HgMg3Se4 (P-43m, No. 215) | LMBJ | effective mass of electrons: 0.23 m0
Lu2MgGeO6 (R3, No. 146) | r2SCAN+D3(BJ)-ATM | effective mass of electrons: 0.43 m0
TlLi2PO4 (I-42m, No. 121) | HLE16 | effective mass of electrons: 0.87 m0
Li3GaI4 (I4/mmm) | DFT (PBEsol) | effective mass of electrons: 0.22 m0
LuH2Cl (R-3m, No. 166) | rVV10 (remark: doubtful) | effective mass of electrons: 0.73 m0
PdRb2F3Cl (Amm2, No. 38) | r2SCAN meta-GGA (remark: doubtful) | effective mass of electrons: 2.11 m0
Zr3CaSr2N6 (C2/m, No. 12) | DFT (PBEsol) (remark: doubtful: the gap is so narrow that the bands may be inverted) | effective mass of electrons: 0.22 m0
AgTlGeCl6 (P312) | r2SCAN+SOC | effective mass of electrons: 1.04 m0